First-principles data

Crystal & System & Method & Remark & Result \\
\hline
H-terminated Si(100)-(2×1) (one H per dimer atom) & band of the bend of SiH bonded to three Si (mixed with the symmetric Si-C stretch of CH3 bonded to Si; 2 modes per cell) at the reacting site after the step Si-H* + SiMe3Cl → Si-SiMe3* + HCl, cell area 1.2 nm² & r²SCAN+rVV10 & not checked against measurements; the product may have lower forms & IR intensity per cell with the field normal to the surface 1.3 km/mol \\
low-cristobalite SiO2(101) (single-silanol coverage: 4.9 nm⁻²) & band of the skeletal bend at Si bonded to two C, N and O (mixed with the Si-N stretch of N bonded to two C and Si; skeletal bend at N bonded to two C and Si; one mode per cell) at the reacting site after the step O-H* + SiMe3(NC4H8) → O-SiMe2(NC4H8)* + CH4, cell area 1.6 nm² & PBEsol & not checked against measurements; the product may have lower forms; less sure, as it couples to atoms that were held & IR intensity per cell with the field normal to the surface 30 km/mol \\
β-phase Si3N4 (0001) surface with areal densities of 6.0 NH2/nm² and 6.0 NH/nm² & band of the C-C stretch of CH bonded to two C and Hf (the lower in wavenumber of 2 such; one mode per cell) at the reacting site after the step N-H* + HfCp(NMe2)3 → N-Hf(C5H5)(NMe2)2* + HNMe2, cell area 1.5 nm² & rev-vdW-DF2 & not checked against measurements; the product may have lower forms & IR intensity per cell with the field normal to the surface 0.1 km/mol \\
(0001)-oriented α-Al2O3 with a hydroxylated surface (15.3 bridging OH sites/nm²) & band of the bend of OH bonded to two Al (the 3rd highest in wavenumber of 4 such; one mode per cell) at the reacting site after the step O-H* + Si(nPr)Cl3 → O-Si(nPr)Cl2* + HCl, cell area 1.4 nm² & PBEsol & not checked against measurements; the product may have lower forms; rough, from few k-points & integrated IR absorption intensity per cell, summed over both in-plane polarisations 41 km/mol \\
Ru(0001) with 0.25 ML of O in hcp hollows, (2×2) & band of the umbrella of CH3 bonded to In (2 modes per cell) at the reacting site after the step InMe3 → InMe2* + Me*, cell area 1.0 nm² & PBEsol & not checked against measurements; another conformer than in r2SCAN+rVV10; the product may have lower forms & IR intensity per cell with the field normal to the surface 0.3 km/mol \\
clean Rh(111) & band of the Ti-Cl stretch of Cl bonded to Ti (one mode per cell) at the reacting site before the step TiCl3* → TiCl2* + Cl* (earlier: TiCl4 dissociates at its bond to Cl), cell area 1.0 nm² & rev-vdW-DF2 & not checked against measurements & IR intensity per cell with the field normal to the surface 29 km/mol \\
hydroxylated m-HfO2(-111) (2.3 terminal OH and 2.3 μ-OH per nm²) & band of the antisymmetric deformation of CH3 bonded to In (4 modes per cell) at the reacting site after the step O-H* + InMe3 → O-InMe2* + CH4, cell area 1.3 nm² & PBEsol & not checked against measurements; another conformer than in r2SCAN+rVV10; noisy force constants; the product may have lower forms & IR intensity per cell with the field normal to the surface 2.3 km/mol \\
clean Ir(111) & band of the skeletal bend at N bonded to two C and two Ir (mixed with the skeletal bend at Ir bonded to 9 Ir and N; antisymmetric Ir-N stretch of N bonded to two C and two Ir; the 2nd highest in wavenumber of 3 such; one mode per cell) at the reacting site after the step Hf(NMe2)4 → Hf(NMe2)3* + NMe2*, cell area 1.0 nm² & r²SCAN+rVV10 & not checked against measurements; the product may have lower forms & IR intensity per cell with the field normal to the surface 0.0 km/mol \\
a-InGaZnO4 surface at a coverage of 6.9 OH/nm² & band of the wag of CH2 bonded to C and Zn (mixed with the rock of CH3 bonded to C; one mode per cell) at the reacting site after the step O-H* + ZnEt2 → O-ZnEt* + C2H6, cell area 1.2 nm² & rev-vdW-DF2 & not checked against measurements; one small patch, and a learned potential made the glass; the product may have lower forms & IR intensity per cell with the field normal to the surface 21 km/mol \\